Simulation summary

| Crystal | Functional | Remark | log₁₀(doping limit/cm⁻³) |
|---|---|---|---|
| ZnTe, doped with 10^19.9 cm⁻³ As, grown at 1000 °C with anion share 0.2 | HSE (33% exact exchange) defect energies in mass action | in holes, at the solubility limit | 19.75 |